Computed values

Zr3HgN [Pm-3m, cubic] by PBEsol → resistivity of a square wire of width 8 nm at 300 K 74.8 μΩ-cm
BaUO2Br5F [P1, triclinic] by HSE06 → theoretical energy gap 2.9 eV
Cs4CaF6 [R-3c, rhombohedral] by HSE06 → theoretical direct gap E_g^dir 7.49 eV
YNiCu4 [P-6m2] by phonons alone in PBEsol, at 300 K → electron MFP at 300 K 10.6 nm
TlZnMoO4(OH) [P31] by r2SCAN+rVV10 → V/N 16 Å^3/atom
spinel MgSc2Se4 by r2SCAN+rVV10 → V/N 25 Å^3/atom
Cs2Sn2S5 [C2/c, monoclinic] by r2SCAN+rVV10 → density ρ 3.64 g cm⁻³, signed distance to the hull of all other phases (positive above) 11 meV per atom, energy of cohesion 3.59 eV per atom
Rb2H2TeSe [Pmc21, orthorhombic] by r2SCAN+rVV10 → enthalpy of formation -0.7 eV per atom